SrCu$_{9}$Si$_{4}$ (#140)
functional: DFT-r2SCAN
formation enthalpy: -0.24 eV atom⁻¹

LaYIn (I4mm)
functional: DFT-r2SCAN
total magnetic moment per atom: 0.00 Bohr magnetons per atom

NiPo$_{2}$ (#164)
functional: r2SCAN+rVV10
interband part of Im ε(ω) at a photon energy of 3 eV: 11
interband part of Im ε(ω) at a photon energy of 5 eV: 5.2

RbK3In2Br6 (C2/m)
functional: r2SCAN+rVV10
effective hole mass 25° away from the [10−1] direction: 3.2 m_0
effective hole mass 16° away from the [101] direction: 7.4 m_0
effective hole mass parallel to b: 8.2 m_0